Simulation summary

1. 3-atom gold cluster on the (0001) surface of ruthenium, lowest total energy among the structures sampled, no cluster-surface reaction: DFT (PBEsol) (remark: the same calculation in r2SCAN+rVV10 missed its lab check) −E_form per atom of the adsorbed cluster, relative to isolated adatoms (positive = stable) 0.12 eV, reaction energy for cluster(N) → cluster(N−1) + isolated adatom, all adsorbed 0.24 eV, energy per atom relative to the bulk metal -0.07 eV, cohesive energy per atom of the adsorbed cluster, including its bonding to the surface, vs. free atoms (positive = bound) 3.80 eV
2. 2-atom silver cluster on the (100) surface of copper, lowest total energy among the structures sampled, no cluster-surface reaction: DFT (PBEsol) (remark: the same calculation in r2SCAN+rVV10 missed its lab check) −E_form per atom of the adsorbed cluster, relative to isolated adatoms (positive = stable) 0.12 eV, reaction energy for cluster(N) → cluster(N−1) + isolated adatom, all adsorbed 0.24 eV, energy per atom relative to the bulk metal 0.21 eV, cohesive energy per atom of the adsorbed cluster, including its bonding to the surface, vs. free atoms (positive = bound) 2.88 eV
3. Sb_4 on one layer of hexagonal BN (h-BN), lowest total energy among the structures sampled, no cluster-surface reaction: rev-vdW-DF2 (remark: the same calculation in r2SCAN+rVV10 missed its lab check) −E_form per atom of the adsorbed cluster, relative to isolated adatoms (positive = stable) 2.36 eV, reaction energy for cluster(N) → cluster(N−1) + isolated adatom, all adsorbed 3.83 eV, cohesive energy per atom of the adsorbed cluster, including its bonding to the surface, vs. free atoms (positive = bound) 2.53 eV, fragmentation energy into adsorbed clusters of 2 and 2 atoms 2.88 eV
4. cluster of 6 Cu atoms on TiN(111) where the next N layer is replaced in full by NH, lowest total energy among the structures sampled, no cluster-surface reaction: RPBE (remark: the same calculation in r2SCAN+rVV10 missed its lab check; an idealized termination) −E_form per atom of the adsorbed cluster, relative to isolated adatoms (positive = stable) 0.68 eV, reaction energy for cluster(N) → cluster(N−1) + isolated adatom, all adsorbed 0.59 eV, energy per atom relative to the bulk metal 1.34 eV, cohesive energy per atom of the adsorbed cluster, including its bonding to the surface, vs. free atoms (positive = bound) 1.70 eV, fragmentation energy into adsorbed clusters of 4 and 2 atoms 1.55 eV, fragmentation energy into adsorbed clusters of 3 and 3 atoms 0.72 eV
5. 2-atom tantalum cluster on the (110) surface of tungsten, lowest total energy among the structures sampled, no cluster-surface reaction: DFT (PBEsol) (remark: the same calculation in r2SCAN+rVV10 missed its lab check) −E_form per atom of the adsorbed cluster, relative to isolated adatoms (positive = stable) 0.24 eV, reaction energy for cluster(N) → cluster(N−1) + isolated adatom, all adsorbed 0.48 eV, energy per atom relative to the bulk metal 0.75 eV, cohesive energy per atom of the adsorbed cluster, including its bonding to the surface, vs. free atoms (positive = bound) 8.18 eV
6. Pt(111)-supported Pt6 cluster, lowest total energy among the structures sampled, no cluster-surface reaction: RPBE (remark: the same calculation in r2SCAN+rVV10 missed its lab check; a larger cell may hold a lower, longer shape) −E_form per atom of the adsorbed cluster, relative to isolated adatoms (positive = stable) 0.43 eV, reaction energy for cluster(N) → cluster(N−1) + isolated adatom, all adsorbed 0.86 eV, energy per atom relative to the bulk metal 0.53 eV, cohesive energy per atom of the adsorbed cluster, including its bonding to the surface, vs. free atoms (positive = bound) 4.30 eV, fragmentation energy into adsorbed clusters of 4 and 2 atoms 1.23 eV, fragmentation energy into adsorbed clusters of 3 and 3 atoms 0.89 eV
7. a 3-atom Cu cluster on Si(100)-(2×1), with one NH2 and one H on each dimer, and every NH2 on the same side of the row, lowest form found, unreacted with the surface: DFT (PBEsol) (remark: the same calculation in r2SCAN+rVV10 missed its lab check; an atom lies within the surface; may include a change of the surface itself; includes the cost of raising sunken adatoms to the surface; rests on an intact structure that is metastable against reacting with the surface; the flat form may be barely stable, or a saddle) −E_form per atom of the adsorbed cluster, relative to isolated adatoms (positive = stable) 0.46 eV, reaction energy for cluster(N) → cluster(N−1) + isolated adatom, all adsorbed 0.92 eV
8. Co_3 cluster on α-cristobalite SiO2(101) functionalized with F at 4.9 per nm², lowest total energy among the structures sampled, no cluster-surface reaction: r2SCAN+rVV10 (remark: this method missed its lab check; rests on an intact structure that is metastable against reacting with the surface; the flat form isn't level) −E_form per atom of the adsorbed cluster, relative to isolated adatoms (positive = stable) 1.55 eV, reaction energy for cluster(N) → cluster(N−1) + isolated adatom, all adsorbed 2.32 eV, cohesive energy per atom of the adsorbed cluster, including its bonding to the surface, vs. free atoms (positive = bound) 1.82 eV
9. adsorbed molybdenum cluster of 5 atoms on clean MgO(100), lowest total energy among the structures sampled, no cluster-surface reaction: r2SCAN+rVV10 (remark: this method missed its lab check) −E_form per atom of the adsorbed cluster, relative to isolated adatoms (positive = stable) 2.36 eV, reaction energy for cluster(N) → cluster(N−1) + isolated adatom, all adsorbed 3.05 eV, energy per atom relative to the bulk metal 2.99 eV, cohesive energy per atom of the adsorbed cluster, including its bonding to the surface, vs. free atoms (positive = bound) 3.00 eV, fragmentation energy into adsorbed clusters of 3 and 2 atoms 3.93 eV
10. 5-atom Co cluster on bare distorted cubic TaN(100), lowest total energy among the structures sampled, no cluster-surface reaction: RPBE (remark: the same calculation in r2SCAN+rVV10 missed its lab check; a soft, vacancy-free slab, unlike the real crystal) −E_form per atom of the adsorbed cluster, relative to isolated adatoms (positive = stable) 0.72 eV, reaction energy for cluster(N) → cluster(N−1) + isolated adatom, all adsorbed 1.24 eV, energy per atom relative to the bulk metal 1.12 eV, cohesive energy per atom of the adsorbed cluster, including its bonding to the surface, vs. free atoms (positive = bound) 3.23 eV, fragmentation energy into adsorbed clusters of 3 and 2 atoms 1.56 eV
11. In_2 cluster on monolayer MoS2, lowest total energy among the structures sampled, no cluster-surface reaction: r2SCAN+rVV10 (remark: this method missed its lab check) −E_form per atom of the adsorbed cluster, relative to isolated adatoms (positive = stable) 0.10 eV, reaction energy for cluster(N) → cluster(N−1) + isolated adatom, all adsorbed 0.20 eV, cohesive energy per atom of the adsorbed cluster, including its bonding to the surface, vs. free atoms (positive = bound) 1.44 eV
12. a 4-atom Pd cluster on bare β-Mo2N(001), lowest form found, unreacted with the surface: RPBE (remark: the same calculation in r2SCAN+rVV10 missed its lab check) −E_form per atom of the adsorbed cluster, relative to isolated adatoms (positive = stable) -0.13 eV, reaction energy for cluster(N) → cluster(N−1) + isolated adatom, all adsorbed 0.24 eV, cohesive energy per atom of the adsorbed cluster, including its bonding to the surface, vs. free atoms (positive = bound) 3.21 eV
13. 3-atom nickel cluster on the (111) surface of silver, lowest total energy among the structures sampled, no cluster-surface reaction: r2SCAN+rVV10 (remark: this method missed its lab check) −E_form per atom of the adsorbed cluster, relative to isolated adatoms (positive = stable) 0.61 eV, reaction energy for cluster(N) → cluster(N−1) + isolated adatom, all adsorbed 1.28 eV, energy per atom relative to the bulk metal 1.63 eV, cohesive energy per atom of the adsorbed cluster, including its bonding to the surface, vs. free atoms (positive = bound) 3.22 eV
14. Sb_2 cluster on monolayer WSe2, lowest total energy among the structures sampled, no cluster-surface reaction: r2SCAN+rVV10 (remark: this method missed its lab check) −E_form per atom of the adsorbed cluster, relative to isolated adatoms (positive = stable) 1.33 eV, reaction energy for cluster(N) → cluster(N−1) + isolated adatom, all adsorbed 2.67 eV, cohesive energy per atom of the adsorbed cluster, including its bonding to the surface, vs. free atoms (positive = bound) 1.58 eV
15. a 4-atom W cluster on bare GaN(10-10), lowest form found, unreacted with the surface: DFT (PBEsol) (remark: the same calculation in r2SCAN+rVV10 missed its lab check; rests on an intact structure that is metastable against reacting with the surface; the flat form isn't level) −E_form per atom of the adsorbed cluster, relative to isolated adatoms (positive = stable) 1.32 eV, reaction energy for cluster(N) → cluster(N−1) + isolated adatom, all adsorbed 2.11 eV, energy per atom relative to the bulk metal 2.90 eV, cohesive energy per atom of the adsorbed cluster, including its bonding to the surface, vs. free atoms (positive = bound) 6.25 eV, fragmentation energy into adsorbed clusters of 2 and 2 atoms 2.28 eV
16. Ti_3 on hydroxylated α-Al2O3(0001) (15.3 bridging OH nm⁻²), most stable isomer identified, with any surface reaction: rev-vdW-DF2 (remark: the same calculation in r2SCAN+rVV10 missed its lab check; it reacts with the surface, and a lower structure may well be missing) −E_form per atom of the adsorbed cluster, relative to isolated adatoms (positive = stable) 3.77 eV, energy per atom relative to the bulk metal 0.15 eV, cohesive energy per atom of the adsorbed cluster, including its bonding to the surface, vs. free atoms (positive = bound) 5.23 eV
17. Pd_4 cluster on the clean m-HfO2(-111) surface, lowest total energy among the structures sampled, no cluster-surface reaction: rev-vdW-DF2 (remark: the same calculation in r2SCAN+rVV10 missed its lab check) −E_form per atom of the adsorbed cluster, relative to isolated adatoms (positive = stable) 0.60 eV, reaction energy for cluster(N) → cluster(N−1) + isolated adatom, all adsorbed 1.41 eV, energy per atom relative to the bulk metal 1.38 eV, cohesive energy per atom of the adsorbed cluster, including its bonding to the surface, vs. free atoms (positive = bound) 2.65 eV, fragmentation energy into adsorbed clusters of 2 and 2 atoms 1.81 eV